Simulation summary

Q: What does HSE06 on r2SCAN geometries give for an In atom (neighbours O at 2.12, 2.15, 2.16, 2.17, 2.32 and 2.43 Å; nearest metal Ga at 3.02 Å; 4.3 Å from the defect) at an O vacancy holding one H (charge 0; as H on metal; the missing O was bonded to 3 In and 1 Zn; nearest metals In at 2.0 Å, In at 2.1 Å, In at 2.4 Å, Zn at 2.5 Å and Zn at 3.5 Å) in non-crystalline In–Ga–Zn oxide with [In]:[Ga]:[Zn] = 2:1:1 (remark: not checked against measurements; a learned potential made the glass; it may ionize in a larger cell; this method's Ga and In couplings were 30 to 70% too small in two measured radicals; the isotropic part lacks core polarization; this form is never the stable one in HSE06)?
A: The isotropic hyperfine parameter a for In-115 is 130 MHz, the smallest-magnitude principal value of the ¹¹⁵In hyperfine tensor is 127 MHz, the middle eigenvalue of the In-115 hyperfine matrix (ordered by magnitude) is 129 MHz and the largest-magnitude principal value of the ¹¹⁵In hyperfine tensor is 134 MHz.